Computed values

Al2RbKS4 (Pm) / LDA (remark: doubtful: the cell and its end members may not have kept one structure) / energy of mixing from RbAlS2 and KAlS2 in the Ama2 structure: 0.736 meV/atom